Computed values

| formula | symmetry | case | theory | remark | result |
|---|---|---|---|---|---|
| NbCr3Al2C2 | P3m1 | under biaxial strain of -2% in the (0001) plane | PET-MAD-S 1.6 (machine-learned potential) | - | energy relative to the unstrained cell 9.054 meV/atom; mean in-plane stress, positive in tension -6.516 GPa |
| Ga4P2AsSb | P3m1 | +1.5% biaxial strain in the (0001) plane | DFT (PBEsol) | - | energy relative to the unstrained cell 4.713 meV/atom; mean in-plane stress, positive in tension 2.290 GPa |
| Ba2Pt4GeSb3 | P-4m2 | +0.8% biaxial strain in the (110) plane | DFT (r2SCAN) | - | energy relative to the unstrained cell 0.952 meV/atom; mean in-plane stress, positive in tension 0.923 GPa |
| UMn2Ge2 | I4/mmm | +3.6% biaxial strain in the (001) plane, other dimensions held | hybrid DFT (HSE06) | doubtful | energy relative to the unstrained cell 26.01 meV/atom; mean in-plane stress, positive in tension 5.257 GPa |
| PtCu3 | P4/nmm | under biaxial strain of +2.4% in the (001) plane | DFT (r2SCAN) | doubtful | energy relative to the unstrained cell 3.443 meV/atom |
| Cd5MgSe4Te2 | P3m1 | uniaxial strain ε = +1.6% along [11-20] | PET-OMAD-S (machine-learned potential) | - | energy relative to the unstrained cell 0.883 meV/atom; uniaxial stress, positive in tension 0.595 GPa |
| chalcopyrite AgAlSe2 | I-42d | -1% uniaxial strain along [001] | WC | - | energy relative to the unstrained cell 0.221 meV/atom; uniaxial stress, positive in tension -0.286 GPa |
| Fe4Si3Ge3 | C222 | uniaxial strain ε = +1.5% along [001] | DFT (PBEsol) | - | energy relative to the unstrained cell 2.001 meV/atom; uniaxial stress, positive in tension 3.463 GPa |
| LuF3 | Pm-3m | +2.4% uniaxial strain along [001] | MACE-MPA-0 (machine-learned potential) | - | energy relative to the unstrained cell 6.481 meV/atom; uniaxial stress, positive in tension 4.367 GPa |
| TiRuNi3Al3 | Amm2 | -1.6% uniaxial strain along [100] | SevenNet-l3i5 (machine-learned potential) | - | energy relative to the unstrained cell 1.276 meV/atom; uniaxial stress, positive in tension -1.855 GPa |
| HfTiO4 | P-421m | under biaxial strain of +1.6% in the (001) plane | MS2 | - | energy relative to the unstrained cell 6.620 meV/atom; mean in-plane stress, positive in tension 5.902 GPa |
| layered perovskite Sr2VO4 | - | ε_biax = +1.5% in the (001) plane, all other strains zero | CHGNet 0.3.0 (machine-learned potential) | - | energy relative to the unstrained cell 3.409 meV/atom; mean in-plane stress, positive in tension 2.172 GPa |
| Sc2Cu6Ge | C2/m | +3% strain along the [100] axis, no transverse cell relaxation | DFT (r2SCAN) | doubtful | energy relative to the unstrained cell 7.580 meV/atom |
| Na2AgTl3S6 | C2/m | under biaxial strain of +0.75% in the (001) plane | DFT (r2SCAN) | - | energy relative to the unstrained cell 0.781 meV/atom; mean in-plane stress, positive in tension 0.760 GPa |
| NbP2 | C2/m | -1% biaxial strain in the (010) plane | DFT (PBEsol) | - | energy relative to the unstrained cell 4.156 meV/atom; mean in-plane stress, positive in tension -4.314 GPa |
| V5Co | Cmmm | under biaxial strain of +0.75% in the (001) plane | PET-OMat-S (machine-learned potential) | - | energy relative to the unstrained cell 0.924 meV/atom; mean in-plane stress, positive in tension 1.527 GPa |
| LuZnPO | R-3m | uniaxial strain ε = +1.2% along [0001] | DFT (r2SCAN) | - | energy relative to the unstrained cell 1.188 meV/atom; uniaxial stress, positive in tension 2.139 GPa |
| Ca2AuO2Cl | R-3m | under biaxial strain of +1% in the (0001) plane | MACE-MPA-0+D3(BJ) (machine-learned potential) | - | energy relative to the unstrained cell 1.499 meV/atom; mean in-plane stress, positive in tension 1.267 GPa |
| BaSbH | P1 | under biaxial strain of +1.5% in the (010) plane | DFT (PBEsol) | doubtful | energy relative to the unstrained cell 1.458 meV/atom |
| Cu4Al | P213 | under biaxial strain of +3% in the (001) plane | PET-OMat-S (machine-learned potential) | - | energy relative to the unstrained cell 9.504 meV/atom; mean in-plane stress, positive in tension 4.010 GPa |
| Ca2Ni6SnC | R-3m | under biaxial strain of +2.4% in the (0001) plane | DFT (r2SCAN) | - | energy relative to the unstrained cell 8.101 meV/atom; mean in-plane stress, positive in tension 3.335 GPa |
| C3Si7 | Cm | ε_biax = +2.4% in the (001) plane, all other strains zero | MEAM (force field) | - | energy relative to the unstrained cell 15.47 meV/atom; mean in-plane stress, positive in tension 6.978 GPa |
| MgCu2SiSe4 | Pmn21 | +4.5% biaxial strain in the (010) plane, other dimensions held | DFT (PBEsol) | - | energy relative to the unstrained cell 37.68 meV/atom; mean in-plane stress, positive in tension 5.698 GPa |
| CsRbAg6Te4 | C2/m | +1.6% strain along the [001] axis, no transverse cell relaxation | DFT (r2SCAN) | - | energy relative to the unstrained cell 0.769 meV/atom; uniaxial stress, positive in tension 0.393 GPa |